| crystal | system | theory | remark | result |
|---|---|---|---|---|
| otherwise clean germanium (001)-(2×1) surface | reaction B(C2H5)2* → BC2H5* + H* + C2H4(g) (β-hydride elimination; the group's β H atom goes to a surface Ge atom that is three or more bonds from its site) at the two atoms of one dimer (Ge-B(C2H5)2 and Ge-H), lateral cell area of 2.56 nm² | RPBE//r²SCAN+rVV10 | not checked against measurements; a spin crossing wasn't calculated; its electronic state is in doubt; the saddle covers only part of the step | activation energy 1.95 eV; activation energy of the reverse reaction starting from the adsorbed products 0.28 eV |
| adsorbate-free Cu(111) | reaction CCTBA → CO* + C11H10Co2O5* (dissociative adsorption), lateral cell area of 0.88 nm² | rev-vdW-DF2//r²SCAN+rVV10 | r2SCAN+rVV10 missed its lab check on barriers | activation energy from the adsorbed state 0.21 eV; ETS relative to separated reactants -0.39 eV; reverse activation barrier Ea(rev) 1.30 eV; effective energy barrier (largest climb from any state to any later state on the path) 0.21 eV |
| AlN(10-10) clean surface | reaction MeOH → OMe* + H* (dissociative adsorption), lateral cell area of 0.93 nm² | HSE06-D3(BJ)//r²SCAN+rVV10 | r2SCAN+rVV10 missed its lab check on barriers | activation energy from the adsorbed state 0.08 eV; ETS relative to separated reactants -1.53 eV; reverse activation barrier Ea(rev) 1.58 eV |
| adsorbate-free Al(111) | reaction AlMe2(OiPr) → AlMe(OiPr)* + Me* (dissociative adsorption), lateral cell area of 1.10 nm² | RPBE//r²SCAN+rVV10 | r2SCAN+rVV10 missed its lab check on barriers | activation energy from the adsorbed state 0.64 eV; ETS relative to separated reactants 0.31 eV; reverse activation barrier Ea(rev) 0.13 eV |
| Si(100)-(2×1), with one H on each dimer atom | etch step (*Si)SiI3 → *SiI + SiI2(g) (SiI2 leaving; once the site has reacted with 2 HI), 1.18 nm² cell | rev-vdW-DF2//r²SCAN+rVV10 | r2SCAN+rVV10 missed its lab check on barriers | activation energy 1.03 eV; overall activation energy (maximum energy rise from any state to any later state, desorption included) 1.37 eV |
| amorphous SiBCN with 8 at.% H (Si₂₈B₂₄N₅₄C₈H₁₀ model) | reaction Si-C + CH3OH → Si-OCH3 + H-C of one molecule with one Si-C bond, average of 3 typical bonds | r²SCAN on r²SCAN+rVV10 geometries | barely checked against measurements; the glass is a bond-switching model; this glass's gap and easiest reactions may be those of defects; probably about 0.2 eV too low, to judge by coupled cluster on molecules; many such bonds gave no path; at some sites the attacked bond doesn't fully break; at some sites it includes the molecule's move from another atom, where it may react more easily | Ea (from the molecule's lowest state next to the bond) 4.24 eV |
| silanol-terminated SiO₂(101) in the α-cristobalite structure, αOH = 4.9 OH/nm² (single silanols only) | reaction O-Ru(C5H5)* + O3 → O-Ru(C5H5O3)* (oxidant's insertion; following O-H* + RuCp2 → O-Ru(C5H5)* + CpH; the grafted Ru is bonded to one O and one OH of the surface), lateral cell area of 1.63 nm² | rev-vdW-DF2//r²SCAN+rVV10 | not checked against measurements; a barrierless path may exist; a spin crossing wasn't calculated; its electronic state is in doubt; one determinant describes ozone poorly; the surface has already gained unpaired spins | activation energy from the adsorbed state 0.84 eV |
| NH₂/OH/NH-terminated a-Si₂N₂O (1.7, 3.4 and 3.4 groups/nm², respectively) | etch step (*N)(*O)2Si(NH2) + HF(g) → (*O)2SiF(NH2) + *NH (HF breaking the Si-N back bond), at the Si atom initially bonded to two O (1.63, 1.64 Å) and two N (1.71, 1.72 Å), 1.72 Å bond cleaved, 1.18 nm² surface cell | HSE06-D3(BJ)//r²SCAN+rVV10 | r2SCAN+rVV10 missed its lab check on barriers; a lower path may exist; its edge-sharing tetrahedra may be unusually reactive; one patch of a glass that a learned potential made; one site of one small amorphous model; the surface is metastable, as it has a lower form | activation energy from the adsorbed state 1.49 eV; TS energy relative to isolated reactants 0.57 eV; backward barrier 1.06 eV |
| fluorinated β-Ga₂O₃ (010) surface with an F coverage of 11.6 nm⁻² | ligand transfer F* + SiH2Cl2 → Cl* + SiH2FCl, which hands Cl to a top Ga atom (originally bonded to 3 F and 2 O), A = 1.37 nm² per surface cell | r²SCAN+rVV10 | this method missed its lab check on barriers; a lower path may exist; the surface is metastable, as it has a lower form | activation energy from the adsorbed state 0.10 eV; transition state energy with respect to the separated reactants -0.78 eV; Ea,rev (from the adsorbed products) 0.17 eV |
| Si0.5Ge0.5(100), with OH on each dimer's Si and H on its Ge, on alternate sides of the row | reaction O-H* + SiH3(NiPr2) → O-SiH3* + HNiPr2 (first ligand exchange), 1.22 nm² cell | ωB97M-V//r²SCAN+rVV10 with a CCSD(T) cluster correction | r2SCAN+rVV10 missed its lab check on barriers; one random arrangement of the alloy | activation energy from the adsorbed state 0.47 eV; ETS relative to separated reactants -0.28 eV; activation energy of the reverse reaction starting from the adsorbed products 0.99 eV; overall activation energy, largest rise from any state to a later one, with desorption included 0.47 eV |
| otherwise H-covered diamond(110) | reaction CH3* → CH2* + H* (decomposition of an adsorbed fragment; the group's H moves to a surface C atom that is bonded to its site) at two bonded surface atoms (C-CH3 and bare C), 1.07 nm² cell | HSE06-D3(BJ)//r²SCAN+rVV10 with a ωB97M-V cluster correction | r2SCAN+rVV10 missed its lab check on barriers | activation energy 1.77 eV; reverse activation barrier Ea,r 1.84 eV |
| otherwise H-passivated 4H-SiC(000-1) | reaction H2O(g) → OH* + H* (dissociative adsorption) at two neighbouring top atoms (bare C and bare C), lateral cell area of 0.98 nm² | rev-vdW-DF2//r²SCAN+rVV10 | r2SCAN+rVV10 missed its lab check on barriers; a lower path may exist; a spin crossing wasn't calculated | activation energy from the adsorbed state 0.69 eV; ETS relative to separated reactants 0.36 eV; reverse activation barrier Ea(rev) 3.24 eV |